DFT results

| Crystal | Symmetry | System | Method | Remark | Result |
|---|---|---|---|---|---|
| NaAlP2Se6 | - | 2D sheet | GW (G₀W₀@r2SCAN) | - | computed largest eigenvalue gap in the neighborhood of the Fermi level 4.113 eV; computed electronic gap between occupied and empty levels 4.113 eV |
| ThRh2B2C | I4/mmm, tetragonal | - | HSE06 | doubtful: it includes the strain energy of another functional's geometry | formation enthalpy -0.83 eV/atom |
| ruthenium diselenide | C2/m, monoclinic | tantalum incorporated on the ruthenium sublattice, 1/12 substitution | r2SCAN+D3(BJ) | - | unit cell dimension a 12.62 angstrom; length of lattice vector b 3.573 angstrom; lattice parameter c 5.796 angstrom; avg. dopant–NN distance (8 neighbors) 2.663 angstrom; per-atom volume change ΔV/V0 -0.082 % |
| Sc2IrAg | Fm-3m, cubic | neutral antisite silver on the scandium sublattice, 32-atom host supercell | HISS | - | average DOS within approximately ±0.4 eV of the Fermi level 0.430 states/eV per atom |